With r2SCAN+rVV10, we obtain for monoclinic Zr2NiGe [P21/m, no. 11] a ΔHf of -0.7 eV atom⁻¹. With hybrid DFT (HSE06), we obtain for CaPdF6 [Fm-3m] a calculated band-gap energy of 4.3 eV. With DFT (r2SCAN), we obtain for trigonal InGa3PSb3 [P3m1, no. 156] (+1% uniaxial strain along [0001]) an E(ε) − E(0) of 0.998 meV per atom and a σ_uniaxial (tensile > 0) of 1.139 GPa. With DFT (PBEsol), we obtain for tetragonal Ba5Sb2OS [P4/mmm, no. 123] a ΘD (elastic) of 209.3 K. With PBEsol+SOC, we obtain for tetragonal Ti4IrAg [P4/mmm, no. 123] a calculated band-gap energy of 0.0 eV. Calculations on TiV2Ga4 [I4/mmm] with SevenNet-l3i5 (machine-learned potential) yield an arithmetic mean of the Voigt and Reuss shear moduli of 54.49 GPa, a VRH-averaged elastic modulus E of 143.0 GPa, a C11 of 181.9 GPa, a C12 of 116.6 GPa, a C13 of 84.77 GPa and a C33 of 206.5 GPa. Calculations on monoclinic CsRb5Au2Br4 [C2/m, no. 12] with MACE-MPA-0 (machine-learned potential) yield a polycrystalline transverse sound velocity of 1.246 km s⁻¹ and a ΘD (elastic) of 117.5 K. Calculations on orthorhombic Sc2In3AlN6 [Cmmm, no. 65] with DFT (r2SCAN) yield a ΔHf of -0.8 eV atom⁻¹.